| crystal | system | method | remark | In segregation energy from the middle of the slab, negative values favourable [eV per In] |
|---|---|---|---|---|
| a free-standing (001) film of 6 cation layers cut from monoclinic (P21/c) HfO2 | 2×1 cell, bare, doped with 2 In for Hf and 1 O vacancy per 53 Å² cell, dopants in the outermost cation layer | one-shot HSE06 on r2SCAN+rVV10 orbitals and geometries | the same calculation in r2SCAN+rVV10 missed its lab check | -1.004 |
| free-standing (101) slab of tetragonal (P42/nmc) ZrO2 with 6 cation layers | indexed with a = 3.6 Å, b = 3.6 Å, c = 5.2 Å, no adsorbates, In-doped in the second cation layer, 2 In on Zr sites and 1 O vacancy per 45 Å² cell | r2SCAN+rVV10 | this method missed its lab check; the doped film is only metastable with the dopants in the middle; includes a rearrangement of a face with the dopants in the middle | -0.429 |